Formula  Symmetry  Case  Functional  Remark  Result  experiment
DyScS3  Pnma  temperature: 300, mass of: Dy, mass: 45.0  Boltzmann equation in r2SCAN, with Dy's mass set to 45  -  orientation-averaged phonon thermal conductivity at 300 K from the Boltzmann transport equation using r²SCAN and a modified mass for one element 2.86 W m-1 K-1; phonon thermal conductivity κph in the highest-κ direction at 300 K, from the Boltzmann equation with r2SCAN and a modified mass for one element 3.32 W m-1 K-1; lowest directional κL at 300 K (r2SCAN, phonon BTE, mass of one element altered) 2.60 W m-1 K-1; ratio of maximum to minimum directional lattice thermal conductivity at 300 K from the Boltzmann transport equation with r2SCAN and an altered atomic mass for one element 1.28; κ_lat (avg., isotopically pure, 300 K, r2SCAN-BTE, mass of one element modified) 2.88 W m-1 K-1; mean fractional linewidth ⟨Γ/ω⟩ at T = 300 K from the phonon BTE (r2SCAN, one element assigned a different mass) 2.12 %  -
MoZn7  Fm-3m  -  r2SCAN  -  λep⟨(ħω)²⟩ with the r²SCAN functional 91 meV²; α²F-weighted log-average phonon energy from r2SCAN 14.9 meV  -
Ag2ZnSiO4  Pc  -  r2SCAN, without spin-orbit coupling, over all directions  -  electron effective mass m* 0.36 m_e  -
CdGaON  Pca2_1  -  Boltzmann equation in r2SCAN  -  relative coherence contribution to the lattice thermal conductivity at 300 K (BTE, r2SCAN) 1.17 %; κph anisotropy ratio (max/min, 300 K, r2SCAN-BTE) 1.38; lowest directional κL at 300 K (r2SCAN) 12.2 W m-1 K-1; mean relative phonon linewidth at 300 K (BTE, r2SCAN) 0.95 %; BTE-calculated mean phonon thermal conductivity κph at 300 K using the r²SCAN functional 14.01 W m-1 K-1  -
VFeCo4Ga2  R-3m  -  r2SCAN  the magnetic order is undecided  magnetization M 0.00 μB per atom  -
B2 CoAl  Pm-3m  -  PBEsol  -  G 128 GPa; elastic modulus 315 GPa  Young's modulus 294 GPa (B2)
Hf2N  P4_2/mnm  (1 1 1) surface plane  r2SCAN  -  surface energy per unit area 2.19 J m⁻²  -
GdO(NO3)  Aem2  -  HSE06  -  computed minimum direct band gap 5.14 eV; ρ_calc 4.50 g/cm³; decomposition energy (negative if stable) 4 meV atom⁻¹  -